Calculated properties

- aminopyrazine-pillared Ni[Pt(CN)<sub>4</sub>] framework: PBE-D4 SO<sub>2</sub> binding energy 74.9 kJ mol⁻¹, CO<sub>2</sub> binding energy 40.7 kJ mol⁻¹, limiting pore diameter 3.9 Å, void volume fraction 48.3 %